We ran rev-vdW-DF2 on Al(CH3)3Cl* + MoOCl3* → Al(CH3)2Cl* + MoO(CH3)Cl3* on Mo(321) (remark: this method missed its lab check; only an estimate, as no saddle converged; further bonds break past the saddle) and found that its energy barrier measured from the isolated adsorbed reactants is 0.85 eV.
When the Ru(0001) surface reaction between an adsorbed hfac ligand and HCOOH* that produces H(hfac)* and HCOO* (Hhfac: hexafluoroacetylacetone (enol), hfac: hexafluoroacetylacetonate) is calculated with optB88-vdW//rev-vdW-DF2 (remark: the same calculation in rev-vdW-DF2 missed its lab check; a lower minimum lies just before the saddle), the energy barrier measured from the isolated adsorbed reactants is 0.02 eV.